{"formula": "KSr2O6I", "sg": "R-3, no. 148", "case": "(11-20) plane strained biaxially by +0.75%", "xc": "r²SCAN+D3(BJ)", "one-third of the trace of the high-frequency dielectric tensor": 3.067, "long-wavelength index of refraction (isotropic average)": 1.751}
{"formula": "In2AlGaSbAs3", "sg": "Cm, no. 8", "xc": "PBEsol", "frequency of the lowest Γ-point optical mode (negative values denote imaginary frequencies) [cm-1]": 55.51}
{"formula": "MgHfN2", "sg": "I4_1/amd, no. 141", "xc": "PET-MAD-S 1.6 (machine-learned potential)", "volume [A^3/atom]": 11}
{"formula": "Ba4N2HBr", "sg": "R-3m", "case": "+0.75% biaxial strain in the (0001) plane", "xc": "r2SCAN", "out-of-plane strain normal to (0001) [%]": -0.542}
{"formula": "AlGa3SnSb2Te", "sg": "Cm, no. 8", "xc": "r2SCAN", "remark": "doubtful", "electron band mass [m_e]": 0.13}
{"formula": "Ta2TiSi3C6", "sg": "P3m1", "case": "+3.6% shear strain between [0001] and [11-20]", "xc": "LDA", "mean density of states in a window of roughly ±0.4 eV centred on E_F [states/eV per atom]": 0.317}
{"formula": "NbMoGe4", "sg": "C2/m", "xc": "PET-OMat-S (machine-learned potential)", "remark": "without LO-TO splitting", "highest Γ-point phonon frequency [cm-1]": 239}
{"formula": "yttrium platinum borocarbide", "sg": "I4/mmm, no. 139", "xc": "PBEsol", "mean density of states in a window of roughly ±0.2 eV centred on E_F [states/eV per atom]": 0.359, "Voigt–Reuss–Hill shear modulus [GPa]": 89.01, "E_VRH [GPa]": 235.6, "elastic constant C11 [GPa]": 326.8, "elastic constant C12 [GPa]": 193.7, "elastic constant C13 [GPa]": 142.8}
{"formula": "MnAlPb", "sg": "I4mm, no. 107", "xc": "HISS", "remark": "doubtful: it relaxed to a cell whose proportions differ from the given one's by over 8%; without LO-TO splitting", "highest Γ-point phonon frequency [cm-1]": 209}
{"formula": "VRh", "sg": "Cmmm, no. 65", "case": "under biaxial strain of +4.5% in the (100) plane, other dimensions fixed", "xc": "TM", "mean density of states in a window of roughly ±0.2 eV centred on E_F [states/eV per atom]": 0.747, "average band velocity magnitude at E_F [10⁵ m/s]": 2.446, "strain energy per atom [meV/atom]": 81.86, "mean in-plane normal stress in the tension-positive convention [GPa]": 19.91}
{"formula": "BaSrLa4Cd2O10", "sg": "I422", "xc": "SevenNet-l3i5+D3(BJ) (machine-learned potential)", "formation energy [eV per atom]": -2.7}
{"formula": "Ge4RuP4", "sg": "P1, no. 1", "case": "(001) plane strained biaxially by +1.5%", "xc": "HSE06", "computed smallest direct gap [eV]": 1.938, "strain energy per atom [meV/atom]": 5.832, "mean in-plane normal stress in the tension-positive convention [GPa]": 3.382}
{"formula": "Fr2KScI6", "sg": "Fm-3m, no. 225", "xc": "PBEsol", "remark": "doubtful", "m_h* (harmonic average over directions) [m_e]": 1.120}
{"formula": "TaRhCo4", "sg": "F-43m, no. 216", "xc": "PBEsol", "frequency of the lowest Γ-point optical mode (negative values denote imaginary frequencies) [cm-1]": 104.6}
{"formula": "CuHf3N4", "sg": "Pm-3m, no. 221", "xc": "HSE12s", "volume [A^3/atom]": 11}
{"formula": "MgPt2In", "sg": "I4/mmm, no. 139", "case": "(001) plane strained biaxially by +1.5%", "xc": "optB88-vdW", "mean density of states in a window of roughly ±0.2 eV centred on E_F [states/eV per atom]": 0.458, "average band velocity magnitude at E_F [10⁵ m/s]": 6.693, "strain energy per atom [meV/atom]": 1.887, "mean in-plane normal stress in the tension-positive convention [GPa]": 0.257}
{"formula": "AuO", "sg": "P42/mmc", "xc": "r2SCAN", "mean density of states in a window of roughly ±0.2 eV centred on E_F [states/eV per atom]": 0.348, "average band velocity magnitude at E_F [10⁵ m/s]": 4.394}
{"formula": "Cu7Ag", "sg": "Fm-3m, no. 225", "xc": "HSE06", "remark": "without LO-TO splitting", "highest Γ-point phonon frequency [cm-1]": 242}
{"formula": "TaW2Ti", "sg": "C2/m, no. 12", "xc": "SevenNet-l3i5 (machine-learned potential)", "remark": "without LO-TO splitting", "highest Γ-point phonon frequency [cm-1]": 236}
{"formula": "NbRhCu4", "sg": "F-43m", "xc": "r²SCAN+SOC", "remark": "doubtful: the average over energy may be far from the value at the Fermi level itself, and can even change the other way", "mean density of states in a window of roughly ±0.2 eV centred on E_F [states/eV per atom]": 0.287}
{"formula": "cubic antiperovskite Ca3GeO", "sg": "Pm-3m", "case": "+1.5% uniaxial strain along [001]", "xc": "HSE06", "remark": "without LO-TO splitting", "highest Γ-point phonon frequency [cm-1]": 340}
{"formula": "DyAg3Ga2", "sg": "P6/mmm, no. 191", "xc": "r2SCAN", "volume [A^3/atom]": 20}
{"formula": "SrZn2O3", "sg": "Immm", "xc": "PBEsol", "volume [A^3/atom]": 12}
{"formula": "CdSb-type zinc monoarsenide", "case": "-1.6% [010] uniaxial strain", "xc": "PBEsol", "strain energy per atom [meV/atom]": 1.761, "uniaxial stress (tension positive) [GPa]": -1.851}
{"formula": "KGaSn", "sg": "P6_3/mmc, no. 194", "xc": "LDA", "remark": "doubtful: the gap is so narrow that the bands may be crossed or inverted", "computed smallest direct gap [eV]": 0.035}
{"formula": "CuIn2AsTe2", "sg": "I-4m2, no. 119", "xc": "PBEsol+D3", "computed energy gap [eV]": 0.0}
{"formula": "KCa2TaO5", "sg": "Immm, no. 71", "xc": "HSE06", "formation energy [eV per atom]": -2.9}
{"formula": "LuH2Br", "sg": "R-3m, no. 166", "xc": "r²SCAN+rVV10", "computed energy gap [eV]": 1.8}
{"formula": "HfTiCu4In2", "sg": "P4/mmm, no. 123", "xc": "SCAN", "formation energy [eV per atom]": -0.2}
{"formula": "copper metavanadate", "sg": "P-1, no. 2", "case": "-0.5% [001] uniaxial strain", "xc": "r2SCAN", "magnetization M [μB/atom]": 0.1}
{"formula": "Ta5MoN6", "sg": "P-62m, no. 189", "xc": "PET-OMat-S (machine-learned potential)", "volume [A^3/atom]": 11}
{"formula": "TaTiW6", "sg": "P4/mmm, no. 123", "xc": "MACE-MPA-0 (machine-learned potential)", "volume [A^3/atom]": 16}